First-principles data

amorphous In2O3 (a-In2O3), O atom (bonded to 4 In; to 3 In without the defect; 3.08 Å from the defect) at an O vacancy (charge 0; the missing O was bonded to 4 In; nearest metals In at 1.6 Å, In at 1.8 Å, In at 2.2 Å, In at 2.5 Å and In at 3.6 Å) / r2SCAN (remark: such values missed their lab check; a learned potential made the glass) / ¹⁷O quadrupolar coupling constant C_Q 2.97 MHz / EFG asymmetry parameter η 0.33